First-principles data

HoRu₃B₂ (P6/mmm) by r²SCAN => shear modulus of elasticity 112 GPa, modulus of elasticity in tension 291 GPa, Poisson's ratio 0.30, ρ 10.4 g cm⁻³, bulk modulus B 240 GPa, elastic anisotropy index Aᵁ 0.14
Li$_{2}$CrCl$_{4}$ (C2/m, no. 12) by r²SCAN+U => shear modulus of elasticity 15.1 GPa, modulus of elasticity in tension 37.4 GPa, Poisson's ratio 0.24, ρ 2.49 g cm⁻³, bulk modulus B 23.5 GPa, elastic anisotropy index Aᵁ 0.41